Lu4CoSn8 in Pmm2 by MACE-MPA-0 (machine-learned potential) → average volume per atom 24.2 Å^3/atom
LiC in F-43m by r²SCAN → mean density of states in a window of roughly ±0.2 eV centred on E_F 1.095 states/eV per atom, ⟨v_F⟩ 3.735 10⁵ m/s
Ba2RuTaO6 in Fm-3m by DFT-LDA → mass per unit volume 8.512 g/cm^3, mean NN distance 2.153 Å, a-axis lattice constant 7.986 Å, average distance from the Ru site to its 6 nearest neighbors 2.011 Å
HfMo2N3 in P-3m1 by r²SCAN → average volume per atom 10.6 Å^3/atom